Computed values

| Formula | Symmetry | System | Functional | Remark | Result | lab value |
|---|---|---|---|---|---|---|
| Hf4C3S | #194 | neutral carbon-on-sulfur antisite, periodic cell with 48 atoms | r2SCAN | - | N(E) within ~0.4 eV of EF 0.185 states/eV per atom | - |
| Hf3SSe3Te2 | #156 | substitutional antimony impurity at the sulfur site, 1 of 4 replaced | r2SCAN+D3(BJ) | - | N(E) within ~0.4 eV of EF 0.196 states/eV per atom | - |
| Ba2PtPd3Ga4 | #21 | substitutional silicon impurity at the gallium site (site 2 of 3), 1 of 12 replaced | HSE06 | - | N(E) within ~0.4 eV of EF 0.427 states/eV per atom | - |
| RuNi2Cu2 | #166 | (10-11)-oriented surface, film thickness 8.8 Å | r2SCAN+rVV10 | - | surface energy γ 2.69 J/m2 | - |
| Hf2TiTe6 | #164 | substitutional selenium impurity at the tellurium site (site 1 of 3), 1 of 24 replaced | r2SCAN+D3(BJ) | - | N(E) within ~0.4 eV of EF 0.300 states/eV per atom | - |
| Al2Te3 | #109 | neutral missing tellurium atom (2-fold site), 40-atom simulation cell, Te-rich chemical potentials | r2SCAN | - | formation enthalpy 2.77 eV | - |
| Cs2AlF5 | P4/mmm | - | HSE06+BSE | - | binding energy Eb of the lowest-energy direct exciton 1.525 eV; optical gap (lowest bright exciton) 6.509 eV; index of refraction at 589 nm (excitons included) 1.462 | - |
| MgPtAgGa | F-43m | (110) surface, 4.5 Å film | r2SCAN | doubtful | N(E) within ~0.2 eV of EF 0.529 states/eV per atom | - |
| Fr2PdH6 | Fm-3m | (110) surface, 9.6 Å film | MS1 | - | electron affinity (EA) 1.30 eV | - |
| ThCl4 | #88 | - | HSE06 | - | unit cell dimension a 6.563 Å; unit-cell edge length c 12.88 Å; crystal density 4.475 g/cm3; average nearest-neighbor distance ⟨dNN⟩ 2.773 Å; smallest interatomic separation 2.773 Å | a = 6.408, c = 12.924 Å (α (tetragonal)), density 4.64 g/cm³ (tetragonal) |
| Fe4AlSi3 | #123 | neutral missing silicon atom (site 2 of 3), 32-atom supercell, elemental reference states | MACE-MPA-0 (machine-learned potential) | - | formation enthalpy 3.46 eV | - |
| Co2AgCu2Al5 | #8 | neutral missing aluminum atom (6-fold site), 30-atom supercell, elemental reference states | PET-OMAD-S (machine-learned potential) | - | formation enthalpy 2.41 eV | - |
| Nowotny–Juza LiZnAs | - | (110)-oriented surface, film thickness 12.5 Å | HSE06 | - | calculated Eg^dir 1.577 eV | bulk LiZnAs (F-43m): band gap 1.51 eV |
| LiRuO3 | #62 | - | HSEsol | - | calculated band-gap energy 0.00 eV | - |
| Sc3Ga2N5 | #71 | (010)-oriented surface, film thickness 6.7 Å | r2SCAN | - | surface energy γ 1.14 J/m2 | - |
| LiBaSb | #194 | substitutional sodium impurity at the lithium site, 1 of 8 replaced | DD-r2SCANH | - | calculated max. energy gap near EF 1.461 eV; calculated HOMO-LUMO gap 1.461 eV | - |
| Sc2Sb2Se3Te3 | #8 | - | r2SCAN+D3(BJ) | - | volume 28.2 Å3/atom | - |
| RbVO3 | Pbcm | (010) surface, 5.7 Å film | BLYP | - | electron affinity (EA) 2.71 eV | - |
| Lu2ScAlO6 | #146 | neutral oxygen self-interstitial, 40-atom supercell, elemental reference states | mBEEF | doubtful: it includes the strain energy of another functional's geometry | formation enthalpy 0.55 eV | - |
| In4Al4N2As5P | #8 | - | r2SCAN | - | crystal density 4.840 g/cm3; average nearest-neighbor distance ⟨dNN⟩ 2.255 Å; unit cell dimension a 13.48 Å; unit cell dimension b 7.977 Å; unit-cell edge length c 7.829 Å; conventional unit cell angle β 125.3 degrees | - |
| SrAg2S2 | #164 | (0001)-oriented surface, film thickness 20.7 Å | PET-MAD-S 1.6 (machine-learned potential) | - | surface energy γ 0.38 J/m2 | - |
| FeNi2 | #164 | substitutional lithium impurity at the nickel site, 1 of 18 replaced | PBEsol+DMFT | - | largest persistent d-electron local moment in the paramagnet 1.981 μB; highest instantaneous on-site magnetic moment of the d electrons 2.451 μB | - |
| cubic Laves phase TaCo2 | - | substitutional chromium impurity at the tantalum site, 1 of 8 replaced | PBEsol | - | N(E) within ~0.4 eV of EF 1.396 states/eV per atom; spin polarization ratio near the Fermi energy -10.38 %; total magnetization of the cell 7.333 μB; maximum local spin moment 2.128 μB | - |
| CoPd3Ni4 | #139 | (100)-oriented surface, film thickness 9.2 Å | r2SCAN | - | average nearest-neighbor distance ⟨dNN⟩ 2.494 Å; geometric slab thickness excluding atomic radii 7.660 Å; smallest interatomic separation 2.391 Å | - |
| β-GaS | P63/mmc | Ta substituting for Ga, 1 in 16 | Hartree-Fock | - | total magnetization of the cell 2 μB; maximum local spin moment 1.185 μB | - |
| Ag7Au2Cu | Pm | - | EAM (force field) | - | GH 34.30 GPa; Young's modulus (Voigt–Reuss–Hill average) 93.41 GPa; highest Γ-point phonon frequency of the simulation cell 177.0 1/cm; VRH Poisson's ratio 0.362; aggregate compressional wave velocity VP 3.602 km s⁻¹; speed of sound (shear waves, polycrystal) 1.676 km s⁻¹ | - |
| Pd8AuSn2 | #71 | - | PBEsol | - | N(E) within ~0.4 eV of EF 0.464 states/eV per atom | - |
| Cd2Zn3Te5 | R3m | neutral Cd-on-Te antisite (site 3 of 5), 40-atom cell | HSE06 | - | calculated max. energy gap near EF 0.977 eV | Cd0.4Zn0.6Te (alloy, zincblende, F-43m): optical gap 1.7 eV (film, direct, thermally evaporated, annealed at 400 C in Ar, UV-VIS-NIR spectroscopy) |
| Zr2IrPtSi2 | #31 | - | PBEsol | - | lowest ω_opt(Γ) (< 0 if imaginary) 89.39 1/cm | - |
| B7N4P3 | #8 | - | rVV10 | - | hole effective mass (harmonic mean over directions) 0.517 mₑ; GH 57.69 GPa; Young's modulus (Voigt–Reuss–Hill average) 142.1 GPa; VRH Poisson's ratio 0.232 | - |
| NbCoAl | #107 | substitutional hafnium impurity at the niobium site, 1 of 9 replaced | HSE03 | - | N(E) within ~0.4 eV of EF 0.372 states/eV per atom; spin polarization ratio near the Fermi energy -11.05 %; total magnetization of the cell 15.06 μB; maximum local spin moment 1.738 μB | - |
| CdMnBr4 | #166 | neutral missing bromine atom (next to 3 Cd), periodic cell with 24 atoms | LDA | doubtful: the moment doesn't fit the electron count, so bands are partly filled on this k-mesh | total magnetization of the cell 20.56 μB; maximum local spin moment 4.336 μB | - |